* gas-phase reaction TiPh(OMe)3 → Ti(OMe)3 + Ph: r²SCAN-D4//PBE0-D3(BJ) (remark: not checked against measurements) bond dissociation enthalpy at 298 K 278.0 kJ/mol
* tetragonal (P42/nmc) Hf0.5Zr0.5O2 with La on 6.25% of the cation sites and compensating vacancies on 1.56% of the O sites, clamped to the polar phase's (111) plane at +3% biaxial strain, in its own lowest orientation, one quasi-random Hf15Zr15La2O63 cell: r²SCAN+rVV10 (remark: this method missed its lab check; the tetragonal cell is distorted, and is tetragonal only on average) mean static permittivity (at fixed strain) 32.8, static permittivity normal to the film (at fixed strain, with its fourfold axis at about 55° to the film's normal) 31.1, lowest principal static permittivity (at fixed strain) 24.3, middle principal static permittivity (at fixed strain) 32.3, highest principal static permittivity (at fixed strain) 41.8
* bare NiSi(010), in the setting Pnma, whose b is the shortest axis, surface Si atom (bonded to 4 Ni and Si, and to O of the adsorbate; 0.1 Å below the adsorbate-free surface's top heavy atom; one of 2 alike) beside intact adsorbed hexafluoroacetylacetone (enol), coverage 0.89 per nm²: RPBE ΔSCF on r²SCAN+rVV10 geometries (remark: its lab check passed, but had no case like this; the thin slab distorts; the surface is metastable, as it has a lower form) core-level Si 2p3/2 binding energy (from the Fermi level, calibrated to one measured line) 100.09 eV, core-level Si 2p3/2 binding-energy shift (relative to the substrate's own line) 0.41 eV
* amorphous In-Ga-Zn-O (In:Ga:Zn = 3:1:1), O atom (bonded to 4 In; 3.12 Å from the defect) at interstitial H (charge -1; as a hydroxyl; nearest metals In at 2.7 Å, In at 2.8 Å, In at 2.9 Å, In at 3.0 Å and Zn at 3.1 Å): HSE06 on r²SCAN geometries (remark: such values missed their lab check; a learned potential made the glass; metals trap two of the electrons, and in HSE06 such forms are almost never as stable as charge +1; includes a lasting rearrangement of the glass) quadrupole coupling C_Q of ¹⁷O -2.86 MHz
* corundum-type gallium oxide, N_i: DFT-HSE06 (remark: a lower state may be missing; the host's gap may be too narrow; this method missed its lab check) transition level above valence band (+3/0) 2.39 eV, transition level below conduction band (+3/0) 2.25 eV, transition level above valence band (0/-1) 3.23 eV, transition level below conduction band (0/-1) 1.41 eV
* gaseous ZrCl4(AsH3)⁻, doublet, anion of: (arsine)tetrachlorozirconium: ωB97X-D3(BJ) shortest Zr-Cl distance (center to ligand) 2.448 Å, longest Zr-Cl distance (center to ligand) 2.459 Å, Zr-As distance 2.792 Å, smallest As-Zr-Cl angle 79 degrees, largest As-Zr-Cl angle 172 degrees, smallest Cl-Zr-Cl angle 97 degrees
* gaseous RuOF4, name: tetrafluorooxoruthenium: CCSD(T)//ωB97X-D3(BJ) (remark: not checked against measurements) vertical electron affinity 3.30 eV
* the gas-phase reaction Ru(MeCp)2 → Ru(MeCp) + MeCp: a collision-limit estimate on r²SCAN-D4//PBE0-D3(BJ) with Lindemann falloff (remark: not checked against measurements) log10 of an upper bound on the rate constant in s⁻¹ (300 °C, in 100 Pa of N2) -29.3